Formula & Symmetry & Case & Functional & Surface energy σ [J m⁻²] \\
\hline
intermetallic Ni₂AuZn & Pmmn & (100) facet, 10.6 Å thick film & PBEsol & 1.61 \\